First-principles data

r²SCAN gives tetragonal Ag2 Ni1 S4 V1 (space group P-42m, no. 111) a ΔE_hull of 26 meV atom⁻¹, a cohesive energy per atom of 3.91 eV per atom and a density of 3.97 g cm⁻³.